Formula, Space group, System, Method, Remark, Result
polar o-HfO₂ co-doped on the cation sublattice with Y (6.25%) and Ta (6.25%), -, "(001)-oriented film at -2% epitaxial strain, biaxial, one Hf₂₈Y₂Ta₂O₆₄ special quasirandom structure, uniform switching through the t-phase", LDA, the same calculation in r2SCAN+rVV10 missed its lab check; real films switch at far lower fields, "intrinsic coercive field from the maximum slope of the switching path, forward 16.1 MV/cm; homogeneous-switching coercive field from the path's steepest slope, backward 17.0 MV/cm"
the reaction RhF6(g) + 3/2 Al(CH3)3(g) → Rh(s) + 3/4 Al(CH3)2F(g) + 3/4 AlF3(g) + 3 CH3F(g), -, -, rev-vdW-DF2, "this method missed its lab check, putting depositions too far uphill", "E_elec(products) − E_elec(reactants) -9.84 eV; ΔG_rxn (200 °C, each gas at 1 bar) -10.94 eV; ΔG_rxn (300 °C, each gas at 1 bar) -11.18 eV; ΔG_rxn (400 °C, each gas at 1 bar) -11.42 eV"
gallium mononitride, -, "lanthanum substituting for gallium, defect charge +1, spin moment 1 μB, scattering by free carriers excluded, direction-averaged", HSE06 (partly with r2SCAN force constants) + T-matrix and Boltzmann transport, "the same calculation in r2SCAN missed its lab check on dopants that give free carriers; the defect's scattering is probably a little low; leaves out scattering by the defect's spin or reorientation; rough, as it's largely extrapolated to long waves; rough, as its electronic state depends on the k-points", lattice part of the thermal conductivity at room temperature with 1 × 10²¹ defects per cm³ 21.4 W/(m·K)
"amorphous multicomponent oxide with In, Ga and Zn cations in a mole ratio of 2:1:2", -, "H atom (neighbours Ga at 1.71 Å (which has 4 O), Ga at 1.87 Å (4 O); nearest O at 2.45 and 2.65 Å) at an O vacancy holding one H (charge -1; as H on metal; the missing O was bonded to 2 In and 1 Ga; nearest metals Ga at 1.6 Å, In at 1.6 Å, In at 2.8 Å, Ga at 3.2 Å and Zn at 3.5 Å)", HSE06 on r2SCAN geometries, "such values missed their lab check, which had only other elements; a learned potential made the glass; it may ionize in a larger cell; metals trap two of the electrons, and in HSE06 such forms are almost never as stable as charge +1", ²H quadrupole coupling constant C_Q 0.072 MHz; EFG asymmetry parameter η 0.09
amorphous GaZnO_x (Ga/Zn = 1/2), -, "O atom (neighbours Ga at 1.82 Å (which has 4 O), Zn at 1.93 Å (4 O), Zn at 2.10 Å (5 O); 2.74 Å from the defect) at interstitial H (charge -1; as H on metal; nearest metals Zn at 1.6 Å, Zn at 1.7 Å, Zn at 2.9 Å, Zn at 3.1 Å and Ga at 3.2 Å)", r2SCAN, such values missed their lab check; a learned potential made the glass; usually not the lowest form at this charge, C_Q (e²qQ/h) of ¹⁷O 4.77 MHz; EFG asymmetry parameter η 0.37
cleavage of the Si–C bond in SiF₃-CH₂Si(OH)₃ (model cluster for SiC or SiCO) by aqueous F⁻, -, "1 M etchant, 3 more waters treated explicitly, associative channel", r2SCAN-D4/SMD//B3LYP-D4, this method missed its lab check; the change with temperature is unreliable, common logarithm of the transition-state theory (TST) rate per bond per second in 1 molar etchant at 80 °C -3.3
4H-SiC, P63mc, "vanadium (V, which isn't a vacancy) on Si's site next to interstitial F, 4H polytype, charge -1, spin 1/2, on the hexagonal site of Si, about Cs symmetry, nucleus: C with 3 Si at 1.83 to 1.90 Å and 1 V at 2.03 Å, 2.03 Å from the atom with the most spin, mean of 3 alike", PBEsol on HSE06 geometries, a mean over unlike nuclei or directions, ¹³C isotropic hyperfine parameter a_iso -13.2 MHz; axial component b of the carbon-13 hyperfine tensor (A∥ = a + 2b) -0.64 MHz; atomic spin population (Voronoi partitioning) -0.012 electrons
indium gallium zinc oxide, P2/m, "tin–vacancy defect pair (Sn(Ga)–V(Ga)), no cation disorder, net spin moment per supercell 1 μB in charge state -1 and 0 μB in charge state -2", DD-r2SCAN, one charge is never the lowest (negative U), ΔQ (-1/-2) 3.54 amu^½ Å; peak atomic displacement for the -1/-2 charge-state pair 0.23 Å
"CoCp(CO)2 adsorbed on W(110), with half a layer of O in threefold hollows (2×1)", -, "undissociated, 0.88 molecules/nm²", rev-vdW-DF2, "not checked against measurements; at best metastable, as a reacted form is lower in r2SCAN+rVV10", adsorbate binding energy Eb (more negative = stronger binding) -1.69 eV
o-Hf₀.₅Zr₀.₅O₂ layer with a TiN(111) electrode on each side, -, "Hf atom (bonded to 4 O at 2.00 to 2.17 Å, 1 H at 2.24 Å and 1 Ti at 2.96 Å; bonded to the added H; 2.8 Å into the orthorhombic Hf0.5Zr0.5O2 from the electrode's outer plane that the polarization points away from) at interstitial H (1.8 Å into the orthorhombic Hf0.5Zr0.5O2 from the electrode's outer plane that the polarization points away from) in a stack", LAK ΔSCF on r2SCAN geometries, "atoms' shifts narrowly missed their lab check; one small model of the interface; the stack's own moments are left out; without the defect, a final state screened by an electron from the metal, up to 1 eV under the poorly screened one; a final state screened by an electron from the metal, up to 1 eV under the poorly screened one; the frozen core made Hf's shifts 21% too large in test molecules", defect-induced shift in the Hf 4f binding energy of the same atom -0.03 eV
"amorphous multicomponent oxide with In, Ga and Zn cations in a mole ratio of 2:3:1", -, "O atom (neighbours Ga at 1.83 Å (which has 4 O), Ga at 1.91 Å (5 O), Zn at 1.91 Å (4 O); 1.79 Å from the defect) at an O vacancy (charge +2; the missing O was bonded to 1 In, 1 Ga and 1 Zn; nearest metals Zn at 1.7 Å, Ga at 1.9 Å, In at 2.3 Å, Ga at 3.5 Å and Ga at 3.8 Å)", r2SCAN with a full core hole, such values missed their lab check; a learned potential made the glass, oxygen K-edge absorption threshold shift ΔE relative to the same atom in the absence of the defect 0.67 eV; defect-induced shift of the same atom's O K-edge absorption centroid 0.18 eV
suspended 6-cation-layer-thick TiO₂ membrane cut parallel to the (101) plane of anatase (I41/amd), -, "2×1 cell, bare faces, 2 aluminum in place of titanium and 1 oxygen vacancy per 39 Å² cell, dopants in the middle layers", LDA on r2SCAN+rVV10 geometries, not checked against measurements, solution energy (taking up corundum and giving off rutile TiO2) 0.991 eV per Al; magnitude of the doping-induced change in the vacuum-level step 0.15 eV
the reaction Al(CH3CH(CH2)CH3)2(iPr-amd)* → Al(CH3CH(CH2)CH3)(iPr-amd)* + CH3CH(CH2)CH3* on Al-terminated NiAl(100), -, "iPr-amd: N,N'-diisopropylacetamidinate", r2SCAN+rVV10//rev-vdW-DF2, the same calculation in rev-vdW-DF2 missed its lab check, "intrinsic activation energy of the surface step, from the adsorbed reactant 0.64 eV; apparent activation energy relative to the gas-phase reactant -1.64 eV"
the aqueous cleavage of the Al-P bond of AlCl2(H2O)-PH2 (a cluster model of AlP) by HCl, -, "3 further explicit waters, etchant at 1 mol/L, its parts already together, a path on which the metal first binds the new group", ωB97M-V/SMD//B3LYP-D4, this method missed its lab check; includes the metal's uptake of water; the metal may hold too few waters, Gibbs free energy change from the separated reactants to the product complex at 25 °C -93.2 kJ/mol
breaking of the silicon-silicon bond in Si(SiH₃)₂(OH)-SiH₃ (a molecular model of silicon) by the OH⁻ ion in water, -, "1 M etchant, 2 more waters treated explicitly, associative channel", DLPNO-CCSD(T)/CBS//B3LYP-D4 plus ωB97M-V/SMD solvation, this method missed its lab check, "ΔGRC relative to isolated reactants (T = 25 °C) -33.7 kJ/mol; Gibbs free energy of the first transition state (Si-O bond formation and H transfer) relative to the separated reactants at 25 °C 30.3 kJ/mol; ΔG(INT1, adduct) at 25 °C relative to separated reactants 8.8 kJ/mol; ΔG(separated reactants → TS2) for Si–Si bond cleavage at 25 °C 22.0 kJ/mol; ΔG(IM2) relative to isolated reactants (bond cleaved, new group on central atom, T = 25 °C) -2.2 kJ/mol; Gibbs free energy of TS3 (H transfer) relative to the separated reactants at 25 °C 1.2 kJ/mol"
Ca-alloyed RP Sr₅Ti₄O₁₃ (1 Sr → Ca per 2 f.u.), -, "stress-free, space group P1, the ideal Ruddlesden-Popper cell's axes a ≤ b, single domain at 0 K and fixed strain", PBEsol, "the same calculation in r2SCAN+rVV10 missed its lab check; a very soft mode makes the permittivity uncertain along one axis; functionals disagree over twofold along one direction; the cell is polar, so this may be a frozen ferroelectric's response", orientationally averaged static dielectric constant 530; static κ along the a axis 1140; static permittivity εb 408; static dielectric constant along c 54.7
gaseous WH, -, name: tungsten monohydride, binary-encounter-Bethe (BEB) theory on G0W0 levels//ωB97X-D3(BJ), not checked against measurements, electron-impact total ionization cross section (TICS) at 8 eV 0.00141 Å²; electron-impact total ionization cross section (TICS) at 10 eV 0.965 Å²; electron-impact total ionization cross section (TICS) at 12 eV 2.10 Å²; electron-impact total ionization cross section (TICS) at 15 eV 3.69 Å²; electron-impact total ionization cross section (TICS) at 20 eV 5.52 Å²; electron-impact total ionization cross section (TICS) at 30 eV 7.30 Å²
"α-Al₂O₃ (0001) (hydroxylated, bridging OH: 15.3 nm⁻²)", -, "C atom (bonded to 3 H and O; one of 3 alike) of intact adsorbed Al(OMe)3, coverage 0.73 × 10¹⁴ cm⁻²", PBEsol ΔSCF on r2SCAN+rVV10 geometries, "its lab check passed, but had no case like this", "C 1s BE (vs. E_vac of the adsorbate-free surface, one-point calibration to experiment) 290.97 eV"
"Ga at the Cu(111)/Ta₂N(0001) coincidence interface (trigonal Ta₂N, Ta-terminated)", -, "solute on the most open Cu site, one per 0.72 nm², 13:9 cell match, 13.9° rotation, Ta₂N strain -1.2% and -1.2%", r2SCAN, "not checked against measurements; an idealized interface, with no sites tried inside the Ta2N", segregation energy from substitutional solution in bulk copper (negative when the solute is bound) -0.10 eV
"amorphous multicomponent oxide with In, Ga and Zn cations in a mole ratio of 3:1:1", -, "In atom (neighbours O at 2.15, 2.28, 2.29, 2.29 and 2.35 Å; H at 1.73 Å; nearest metal Ga at 3.16 Å; 1.73 Å from the defect) at interstitial H (charge -1; as H on metal; nearest metals In at 1.7 Å, Ga at 2.4 Å, Ga at 2.9 Å, In at 2.9 Å and In at 3.2 Å)", r2SCAN ΔSCF, "not checked against measurements; a learned potential made the glass; usually not the lowest form at this charge; without the cell's charged background, about 0.2 eV higher per unit of positive charge", In 3d BE shift vs. mean In BE of the defect-free film -0.27 eV
the reaction Ir(C2H4)2(Cp)* → Ir(C2H4)(Cp)* + C2H4* on Ir(211) precovered with 4.4 CO per nm², -, 1.82 nm² cell, r2SCAN+rVV10//rev-vdW-DF2, "the same calculation in rev-vdW-DF2 missed its lab check on clean surfaces' barriers; an adsorbate's ring lies on the surface, and has nearly left its metal; the barrier may be far too high, as the path may not begin at the reactant's lowest pose", "intrinsic activation energy of the surface step, from the adsorbed reactant 0.98 eV; reverse activation barrier from the separately adsorbed products 2.19 eV"
interstitial O atom close to the interface between SiO₂ and 4H-SiC(11-20), -, "0.4 Å into the amorphous SiO2 from interface 2, bonded to 1 C + 2 Si at charge 0, bonded to 2 Si at charge -2, Fermi level at the VBM of 4H-SiC, against O2 molecules", r2SCAN, one site in one model; its rebonding leaves an atom further out short of a bond; its depth differs with its charge; not checked against measurements, formation energy of the defect with charge q = -1 1.72 eV
beta-gallium sesquioxide, -, "selenium substituting for oxygen, three-coordinated O site next to two octahedral Ga, defect charge +2, Se relaxed away from the ideal site, carrier scattering omitted, defect concentration 1×10²⁰ cm⁻³, 300 K, relaxation-time approx.", r2SCAN + T-matrix and Boltzmann transport, this method missed its lab check on dopants that give free carriers; the defect's scattering is probably a little low, frequency below which phonons carry 50% of the heat 1.9 THz; cutoff phonon mean free path for 50% accumulation of κ_lat 68 nm
"amorphous multicomponent oxide with In, Ga and Zn cations in a mole ratio of 1:4:1", -, "O atom (of a hydroxyl; neighbours Ga at 1.96 Å (which has 6 O), Zn at 2.01 Å (4 O), Ga at 2.13 Å (5 O); H at 0.983 Å; 0.98 Å from the defect) at interstitial H (charge -1; as a hydroxyl; nearest metals Zn at 2.4 Å, Ga at 2.4 Å, Ga at 2.4 Å, Ga at 2.5 Å and Ga at 2.7 Å)", HSE06 ΔSCF on r2SCAN geometries, "a learned potential made the glass; metals trap two of the electrons, and in HSE06 such forms are almost never as stable as charge +1; includes a lasting rearrangement of the glass; without the cell's charged background, about 0.2 eV higher per unit of positive charge", O 1s BE shift vs. mean O BE of the defect-free film 0.75 eV
(0001) face of β-Si₃N₄ bearing 6.0 OH and 6.0 NH per 100 Å², -, "reaction O-H* + Si2Cl6 → O-Si(SiCl3)Cl2* + HCl (first ligand exchange; SiCl3 = trichlorosilyl), 1.50 nm² supercell", r2SCAN+rVV10, -, "post-step minus pre-step surface dipole moment per cell (outward positive, any released gas excluded) 0.11 e Å"
pristine (110) facet of rutile-phase SnO₂, -, "etch step *SnF + HF(g) → *SnF-F + H (on 1 O) (HF splitting its H-F bond; once the site has reacted with 1 HF), 1.29 nm² surface cell", HSE06-D3(BJ)//r2SCAN+rVV10, not checked against measurements; a barrierless path may exist; a higher saddle may lie on the way; sensitive to the slab's thickness, activation energy Ea with respect to the adsorbed reactant state 0.85 eV; barrier height relative to the separated reactants -0.20 eV; backward barrier 0.14 eV
hydrogen interstitial near the heterointerface of an amorphous ZrO₂ film on amorphous Al₂O₃, -, "0.3 Å from interface 2 in a-Al₂O₃, bonded to 1 O for q = +1 and to 2 Zr for q = -1", HSE06, one site in one model; its depth differs with its charge, "net spin moment of the cell at charge +1 0.00 μ_B; distance from the H atom to its nearest bonded neighbor, O, in the +1 charge state 0.963 Å; intrinsic atomic orbital charge, H atom, q = +1 0.40 e"
bulk ZnSe (F-43m) in which 3.12% of the selenium sites are occupied by chlorine (impurity density 6.9×10²⁰ cm⁻³), -, "periodically repeated neutral dopants, lattice constants fixed at the undoped r2SCAN values, no SOC", LAK on r2SCAN geometries, the same calculation in HSE06 missed its lab check; the sampled k-points may miss some valleys, EF − E_VBM 3.308 eV; energy upshift ΔE of the fundamental absorption edge 1.109 eV; electron optical effective mass 0.417 m_e; Drude plasma frequency 1.51 eV
triniobium aluminide, Pm-3n, "suspended (100)-oriented film, 0.98 nm in thickness,, 7-layer slab, Al/Nb-terminated on both sides", PBEsol + non-self-consistent spin-orbit coupling on rescaled r2SCAN geometries, functionals differ widely on its moments, N(EF) 1.41 states/(eV atom)
titanium diboride, P6/mmm, iron substituting for boron, PBEsol on r2SCAN geometries, -, magnetic moment on the Fe atom 0 μ_B
amorphous InGaO_x (In/Ga = 2/1), -, "Ga atom (bonded to 4 O; to 5 O without the defect; 3.38 Å from the defect) at an O vacancy (charge 0; the missing O was bonded to 1 In and 2 Ga; nearest metals In at 1.5 Å, Ga at 1.9 Å, In at 3.2 Å, Ga at 3.2 Å and Ga at 3.4 Å)", r2SCAN, "such values missed their lab check; a learned potential made the glass; includes a lasting rearrangement of the glass; the sign means little, as η is near 1", ⁷¹Ga QCC (C_Q) -19.0 MHz; EFG asymmetry parameter η 0.99
Ge–N bond scission by H₃PO₄(aq) in the GeF₃-NHGe(OH)₃ cluster model of an oxidized Ge nitride surface, -, "1 M etchant, 3 more waters treated explicitly, associative channel", LC-ωPBE-D3(BJ)/SMD//B3LYP-D4, "this method missed its lab check; no saddle was found, so a constrained structure stands in for it", Gibbs free energy of the first transition state (Ge-O bond formation and H transfer) relative to the separated reactants at 25 °C 22.9 kJ/mol